Calculated properties

[GGA-PBEsol] tetragonal VCuAl2 (No. 123): elastic constant C13 = 102.5 GPa, elastic constant C33 = 220.9 GPa, elastic constant C44 = 105.8 GPa, Drude plasma energy (mean over directions) = 4.098 eV, Drude plasma energy (in the basal plane) = 3.989 eV, Drude plasma energy (along c) = 4.307 eV